compound, symmetry, case, functional, result, experiment
γ-In2Se3, P61, at 300 K, r2SCAN+rVV10, κL 1.3 W/(m K); isotopically pure κph 1.3 W/(m K); phonon thermal conductivity κph in grains of size 100 nm 0.76 W/(m K); lattice contribution to the thermal diffusivity 0.93 mm²/s; constant-volume heat capacity 1.38 MJ/(m³ K); heat-capacity-weighted mean anharmonic linewidth relative to frequency (%) 3.0, In2Se3 (α): thermal conductivity = 1.05 W/(m K) (300 K)
KHCO3 (potassium acid carbonate), "P2_1/c, No. 14", -, r2SCAN and r2SCAN+rVV10, highest infrared-active longitudinal optical mode frequency 3003 cm^-1, -
HPC-bismuth sesquioxide, -, electrons in the conduction band, HSE06 + SOC, maximum PF/τ at room temperature 6.4 ×10¹⁰ W/(m K² s); maximum PF/τ at 600 K 18 ×10¹⁰ W/(m K² s); maximum PF/τ at 900 K 30 ×10¹⁰ W/(m K² s), -
Gd2BaTe4, "Pnma, No. 62", at 600 K, r2SCAN+rVV10, cubic anharmonic force as a percentage of the harmonic force at classical thermal displacements 28; percentage contribution of four-phonon processes to the scattering of heat-carrying phonons 13; coherence contribution to lattice thermal conductivity in percent 23, -
Rb2Nb6VCl18, R-3, at 600 K, r2SCAN+U, frequency at which the normalised accumulated lattice thermal conductivity for 100 nm crystallites reaches 50% 33 cm^-1; frequency at which the normalised accumulated lattice thermal conductivity for 100 nm crystallites reaches 90% 138 cm^-1, -
ordered Mg0.5Zn0.5S, "Pmc2_1, No. 26", holes, r2SCAN + SOC, Seebeck coefficient S at T = 900 K and doping concentration 1e+18 cm⁻³ 780 uV/K; Seebeck coefficient S at T = 900 K and doping concentration 1e+19 cm⁻³ 582 uV/K; Seebeck coefficient S at T = 900 K and doping concentration 1e+20 cm⁻³ 385 uV/K; Seebeck coefficient S at T = 900 K and doping concentration 1e+21 cm⁻³ 194 uV/K, -
Ti8CN7, "Fm-3m, No. 225", at 600 K, r²SCAN, 50% quantile of the κL-weighted phonon frequency distribution 142 cm^-1; 90% quantile of the κL-weighted phonon frequency distribution 213 cm^-1, -
Ca3Cu3P4O16, "P2_1/c, No. 14", -, r2SCAN and HSE06, optical permittivity ε_opt 2.90; real part of the refractive index 1.70; linear birefringence 0.077; normal-incidence reflectance below the band gap 0.068; high-frequency polarizability α∞ 29.4 Å³ per formula unit; highest infrared-active longitudinal optical mode frequency 1186 cm^-1, -